## MnNaO2 in I-42d, No. 122
r2SCAN+U results
D_calc: 3.79 g/cc
formation energy ΔE_cp relative to the most competing phases: 212 meV atom⁻¹
observed: MnNaO2 (β, Pmmn): density 4.2 g/cm³

## Sc3N in P6_322, No. 182
DFT (r2SCAN) results
D_calc: 3.41 g/cc
formation energy ΔE_cp relative to the most competing phases: 114 meV atom⁻¹
E_coh: 5.21 eV atom⁻¹
Fermi-level density of states: 0.48 per eV per atom

## C in Pmma, No. 51, spin-paired calculation
DFT (r2SCAN) results
D_calc: 2.07 g/cc
E_coh: 7.44 eV atom⁻¹
Fermi-level density of states: 0.082 per eV per atom
observed: C (diamond, Fd-3m): cohesive energy 712 kJ/mol; C (phase not stated): density 3.52 g/cm³ (single crystal, 298 K, listed as crystal)

## Co2Sb2Se5 in Pmc2_1, No. 26
r2SCAN+rVV10 results
D_calc: 6.64 g/cc
formation energy ΔE_cp relative to the most competing phases: 116 meV atom⁻¹
E_coh: 3.44 eV atom⁻¹
Fermi-level density of states: 0.29 per eV per atom

## AlCu3Mn2 in R-3m, No. 166
DFT (r2SCAN) results
D_calc: 6.82 g/cc
formation energy ΔE_cp relative to the most competing phases: -12 meV atom⁻¹
E_coh: 3.82 eV atom⁻¹
Fermi-level density of states: 0.10 per eV per atom

## BaLuAgTe3 in P21/m
r2SCAN+rVV10 results
D_calc: 6.88 g/cc
E_coh: 4.34 eV atom⁻¹

## SnCa3O4 in C2/m, No. 12
DFT (r2SCAN) results
D_calc: 4.15 g/cc
formation energy ΔE_cp relative to the most competing phases: 71 meV atom⁻¹
E_coh: 5.34 eV atom⁻¹

## VRhGa2 in P4/mmm
DFT (r2SCAN) results
D_calc: 8.62 g/cc
formation energy ΔE_cp relative to the most competing phases: 75 meV atom⁻¹
E_coh: 4.39 eV atom⁻¹
Fermi-level density of states: 0.67 per eV per atom

## Sr2MnOS3 in P1
DFT (r2SCAN) results
D_calc: 3.54 g/cc
formation energy ΔE_cp relative to the most competing phases: 56 meV atom⁻¹

## AuCu3Cs4Te14Se2 in P1, No. 1
r2SCAN+rVV10 results
D_calc: 5.77 g/cc
formation energy ΔE_cp relative to the most competing phases: 30 meV atom⁻¹
E_coh: 2.92 eV atom⁻¹

## Ga3CrV5N3 in C2/m, No. 12
DFT (r2SCAN) results
D_calc: 6.62 g/cc
formation energy ΔE_cp relative to the most competing phases: 28 meV atom⁻¹
E_coh: 4.94 eV atom⁻¹
Fermi-level density of states: 0.52 per eV per atom

## Mn2MgB4 in Immm, No. 71
DFT (r2SCAN) results
D_calc: 4.73 g/cc
E_coh: 4.98 eV atom⁻¹
Fermi-level density of states: 0.303 per eV per atom

## In2CaO2 in Ibam, No. 72
DFT (r2SCAN) results
D_calc: 5.15 g/cc
formation energy ΔE_cp relative to the most competing phases: 249 meV atom⁻¹
E_coh: 4.18 eV atom⁻¹
Fermi-level density of states: 0.10 per eV per atom

## Y2GaN3 in C2/c
DFT (r2SCAN) results
D_calc: 5.91 g/cc
E_coh: 5.60 eV atom⁻¹

## Ag2S in Cmcm, No. 63
DFT (r2SCAN) results
D_calc: 6.73 g/cc
formation energy ΔE_cp relative to the most competing phases: -46 meV atom⁻¹
E_coh: 3.02 eV atom⁻¹
observed: Ag2S (P21/c): cohesive energy 3.03 eV per atom (heats of formation); Ag2S (α, monoclinic, P21/c): density 7.23 g/cm³

## AuS in C2/m, No. 12, spin-paired calculation
r2SCAN+rVV10 results
D_calc: 8.87 g/cc
E_coh: 3.52 eV atom⁻¹

## In3ScSe6 in Pmm2, No. 25
r2SCAN+rVV10 results
D_calc: 5.36 g/cc
formation energy ΔE_cp relative to the most competing phases: 11 meV atom⁻¹
E_coh: 3.83 eV atom⁻¹

## MgCaO2 in Cmc2_1, No. 36
DFT (r2SCAN) results
D_calc: 3.14 g/cc
formation energy ΔE_cp relative to the most competing phases: 82 meV atom⁻¹
E_coh: 5.38 eV atom⁻¹

## BiPbBa3K in Pmc2_1, No. 26
r2SCAN+rVV10 results
D_calc: 5.51 g/cc
E_coh: 3.02 eV atom⁻¹

## ScGeNbO6 in P-1, No. 2
DFT (r2SCAN) results
D_calc: 5.28 g/cc
formation energy ΔE_cp relative to the most competing phases: 37 meV atom⁻¹
E_coh: 6.30 eV atom⁻¹

## MgPNS2 in P2_1/c, No. 14
r2SCAN+rVV10 results
D_calc: 2.53 g/cc
formation energy ΔE_cp relative to the most competing phases: 153 meV atom⁻¹
E_coh: 4.09 eV atom⁻¹

## TiZrO4 in P-1, No. 2
r2SCAN+U results
D_calc: 4.35 g/cc
observed: TiZrO4 (orthorhombic, Pbcn): density 5.06 g/cm³

## Cu3PtPdNi3 in P4mm, No. 99
DFT (LDA) results
D_calc: 12.01 g/cc
formation energy ΔE_cp relative to the most competing phases: 35 meV atom⁻¹
Fermi-level density of states: 1.18 per eV per atom

## InBiO3 in C2/c, No. 15
DFT (r2SCAN) results
D_calc: 8.43 g/cc
formation energy ΔE_cp relative to the most competing phases: 30 meV atom⁻¹
E_coh: 4.18 eV atom⁻¹

## Ti4CrMnAl2 in P-4m2
DFT (r2SCAN) results
D_calc: 4.61 g/cc
formation energy ΔE_cp relative to the most competing phases: 3 meV atom⁻¹
E_coh: 4.40 eV atom⁻¹
Fermi-level density of states: 0.44 per eV per atom

## AlCdGeAs3 in I-4, No. 82
r2SCAN+rVV10 results
D_calc: 5.01 g/cc
formation energy ΔE_cp relative to the most competing phases: 14 meV atom⁻¹
E_coh: 3.33 eV atom⁻¹

## RuCaBa2Sb3 in P1, No. 1
DFT (r2SCAN) results
D_calc: 5.60 g/cc
formation energy ΔE_cp relative to the most competing phases: 77 meV atom⁻¹
E_coh: 3.82 eV atom⁻¹
Fermi-level density of states: 0.24 per eV per atom

## Pr2B4O8ICl in P1, No. 1
r2SCAN+rVV10 results
D_calc: 4.60 g/cc
formation energy ΔE_cp relative to the most competing phases: 24 meV atom⁻¹

## CrOHCl2 in Fddd, No. 70
r2SCAN+U results
D_calc: 2.67 g/cc
formation energy ΔE_cp relative to the most competing phases: 33 meV atom⁻¹

## Cs4LiMgFe2C12N12 in R-3m, No. 166
DFT (r2SCAN) results
D_calc: 2.86 g/cc
formation energy ΔE_cp relative to the most competing phases: 64 meV atom⁻¹
E_coh: 5.43 eV atom⁻¹
Fermi-level density of states: 0.21 per eV per atom

## Mn2NbTiGe2 in P-62m, No. 189
DFT (r2SCAN) results
D_calc: 7.14 g/cc
formation energy ΔE_cp relative to the most competing phases: -1 meV atom⁻¹
E_coh: 4.73 eV atom⁻¹
Fermi-level density of states: 0.45 per eV per atom

## YSbSe in P4/nmm, No. 129
r2SCAN+D4 results
D_calc: 6.38 g/cc
Fermi-level density of states: 0.07 per eV per atom